Q: What does rev-vdW-DF2//r2SCAN+rVV10 give for the reaction O-H* + Hf(OiPr)4 → O-Hf(OiPr)3* + iPrOH (Hf(OiPr)4 = tetraisopropoxohafnium) at a full inhibitor layer of aniline (bound by aniline + OH* → C6H6N* + H2O; 4.2 per nm²), less one molecule per cell, on amorphous HfO2 surface with an OH density of 6.7 nm⁻² (1.19 nm² cell) (remark: not checked against measurements; a surface atom is drawn up, over an unknown barrier; one patch of a glass that a learned potential made)?
A: The energy of the adsorbed products relative to the separated reactants is -0.34 eV and the reaction energy between isolated reactants and isolated products is 0.32 eV.